First-principles data

According to rev-vdW-DF2, ZrNb2N3 [R32, rhombohedral] has a density of states within about 0.4 eV of the Fermi level of 0.335 states/eV per atom. At the optB88-vdW level, TaNbV3Al [R3m, rhombohedral] shows a density of states within about 0.4 eV of the Fermi level of 1.086 states/eV per atom. At the r2SCAN+D3(BJ) level, Ba4ZnCd [P2/m, monoclinic] shows a density of states within about 0.4 eV of the Fermi level of 0.934 states/eV per atom. According to HSE12s, MgNi2AuN [P4/mmm, tetragonal] has a density of states within about 0.4 eV of the Fermi level of 0.302 states/eV per atom. At the r²SCAN level, Ti6Nb3NiPd2 [Cmmm, orthorhombic] (sheared by +2.25% between the [100] and [001] axes) shows a density of states within about 0.4 eV of the Fermi level of 0.992 states/eV per atom, an energy relative to the unstrained cell of 1.599 meV/atom and a shear stress of 1.412 GPa. At the PBEsol+SOC level, ScNi2Si2 [I4/mmm, tetragonal] shows a density of states within about 0.4 eV of the Fermi level of 0.656 states/eV per atom. According to r2SCAN+rVV10, Ta6VCr2Co3 [Immm, orthorhombic] (remark: doubtful) has a density of states within about 0.4 eV of the Fermi level of 0.647 states/eV per atom, a spin polarisation near the Fermi level of 45.39 % and a largest spin moment on one atom of 1.345 μB. At the r2SCAN+D3(BJ) level, Tl2O2FI [Pmm2, orthorhombic] shows a density of states within about 0.4 eV of the Fermi level of 0.120 states/eV per atom and a highest zone-centre vibration of the computed cell of 562.5 cm⁻¹. According to r2SCAN+D3(BJ)-ATM, Ta3NbMo3Pt [Pmmm] has a density of states within about 0.4 eV of the Fermi level of 0.584 states/eV per atom and an energy of mixing from Nb4Mo3Pt and Ta4Mo3Pt in the Pmmm structure of 3.201 meV/atom. At the GGA-PBEsol level, MoSSe [Pnma, orthorhombic] shows a density of states within about 0.4 eV of the Fermi level of 0.421 states/eV per atom. At the AM05 level, YMn2Sn2 [Fmmm] shows a density of states within about 0.4 eV of the Fermi level of 0.873 states/eV per atom, a spin polarisation near the Fermi level of -38.28 % and a largest spin moment on one atom of 3.467 μB. According to GGA-PBEsol, SrSn2 [Pnma, orthorhombic] has a density of states within about 0.4 eV of the Fermi level of 0.330 states/eV per atom and a highest zone-centre vibration of the computed cell of 175.4 cm⁻¹. At the r2SCAN-L level, C15 TaV2 [Fd-3m] shows a density of states within about 0.4 eV of the Fermi level of 1.484 states/eV per atom. According to rev-vdW-DF2, ZrNbPd2Ga2 [Pm, monoclinic] has a density of states within about 0.4 eV of the Fermi level of 0.574 states/eV per atom. According to GGA-PBEsol, Y3ScO [Pm-3m, cubic] has a density of states within about 0.4 eV of the Fermi level of 1.125 states/eV per atom. According to DFT-LDA, HfPt2Ni [P4/mmm, tetragonal] has a density of states within about 0.4 eV of the Fermi level of 0.272 states/eV per atom.